Cd0.25Mn0.75Se (F-43m), random alloy / r²SCAN+rVV10 / net spin magnetic moment per atom 0.00 μB per atom / relative volume of mixing ΔV_mix/V_Vegard 0.1 %